Calculated properties

| Crystal | Symmetry | Functional | Volume [Å³ per atom] |
|---|---|---|---|
| In₂AsN | P4/mmm | HSE06 | 18 |